Computed values

r²SCAN predicts that a substitutional aluminum impurity at the silicon site in 4H-SiC (4H polytype, hexagonal (h) Si site, charge -1) has a nearest-neighbor Al–C distance (4 C atoms) of 1.97 Å and a spring constant along the Al–C axis for each of the 4 nearest C atoms of 8.9 eV/Å².